Simulation summary

GGA-PBEsol run on trigonal Ge1 Se1 Sn2 Te2 in P-3m1, ε_biax = +1.6% in the (0001) plane, all other strains zero finished: average nearest-neighbor distance ⟨dNN⟩ = 3.007 Å, minimum first-shell coordination distance d_min of Ge = 3.002 Å, first-shell Ge bond distance (max.) = 3.002 Å
WC run on tetragonal ordered ZnS0.5Se0.5 in P-4m2 finished: computed VBM–CBM gap = 1.32 eV
GGA-PBEsol run on Nb3VC3Si in P3m1 finished: density of electronic states g(E) within roughly 0.4 eV on either side of the Fermi level = 0.501 states/eV per atom
GGA-PBE run on trigonal C2 Nb1 Si1 in P3m1 finished: density of electronic states g(E) within roughly 0.2 eV on either side of the Fermi level = 0.602 states/eV per atom, mean carrier speed at the Fermi energy = 2.944 10⁵ m/s